compound  system  method  E_f per adsorbate at 1.0 nm⁻² (average, referenced to CH4(g) and H2(g)) [eV]  E_f per adsorbate at 4.0 nm⁻² (average, referenced to CH4(g) and H2(g)) [eV]  E_f per adsorbate at 6.0 nm⁻² (average, referenced to CH4(g) and H2(g)) [eV]  E_f per adsorbate at 7.9 nm⁻² (average, referenced to CH4(g) and H2(g)) [eV]  E_f per adsorbate at 8.9 nm⁻² (average, referenced to CH4(g) and H2(g)) [eV]  E_f per adsorbate at 9.9 nm⁻² (average, referenced to CH4(g) and H2(g)) [eV]
C adatom overlayer on Rh(111)  A = 1.01 nm²  optB88-vdW//rev-vdW-DF2  1.47  1.58  1.76  1.93  2.10  2.25